Calculated properties

| formula | case | theory | remark | onset of the O K-edge absorption (where the cross-section reaches 0.25 Mb) [eV] | centroid of the O K-edge absorption (over 528 to 548 eV) [eV] | peak energy of the O K-edge absorption (1st of 3 peaks) [eV] | peak energy of the O K-edge absorption (2nd of 3 peaks) [eV] | peak energy of the O K-edge absorption (3rd of 3 peaks) [eV] |
|---|---|---|---|---|---|---|---|---|
| amorphous In-Ga-Zn oxide (In:Ga:Zn = 1:3:2) | O atom (neighbours Ga at 1.94 Å (which has 4 O), Ga at 1.94 Å (4 O), Zn at 2.11 Å (4 O), In at 2.24 Å (5 O); 3.72 Å from the defect) at an O vacancy (charge +2; the missing O was bonded to 2 In, 1 Ga and 1 Zn; nearest metals Ga at 2.1 Å, In at 2.3 Å, Zn at 2.5 Å, In at 2.7 Å and Ga at 3.6 Å), 1 eV broadening, energy scale calibrated to ZnO's measured peak | LAK with a full core hole on r2SCAN geometries | such values missed their lab check; a learned potential made the glass; includes a lasting rearrangement of the glass | 532.74 | 538.52 | 535.1 | 538.1 | 545.7 |